Calculated properties

crystal & symmetry & case & method & remark & result \\
\hline
Br3 Cs1 In1 & P-1 & (010) face, 22.5 Å film & r2SCAN meta-GGA & - & surface energy σ 0.12 J/m² \\
Ag1 Zn1 Zr4 & P4/mmm & (110) face, 9.2 Å film & DFT-LDA & - & average DOS within approximately ±0.2 eV of the Fermi level 1.274 states/eV per atom \\
Ga1 In3 Se3 Te1 & Pmn21 & neutral selenium on the gallium site, 32-atom cell, from the pure elements & HSE06+D3(BJ) & doubtful: it includes the strain energy of another functional's geometry & E_form 2.02 eV \\
Ga6PAs5 & C2 & (100) surface, 17.9 Å film & MS0 & - & CBM depth below vacuum 3.95 eV \\
cubic dilithium sulfide & - & (110) face, 10.1 Å film & HSE06@PBE & - & ionization energy 6.13 eV \\
Ag1 Al4 Ba2 Mg1 & C2/m & - & HSE06 hybrid DFT & - & bulk modulus B 38 GPa \\
perovskite GdVO3 & - & (001) face, 7.9 Å film & HSE06 hybrid DFT & not the ground state & ionization energy 4.24 eV \\
Hf4VC5 & R-3m & neutral Hf vacancy (site 1 of 2), 30-atom cell & HSE06 hybrid DFT & - & average DOS within approximately ±0.4 eV of the Fermi level 0.307 states/eV per atom \\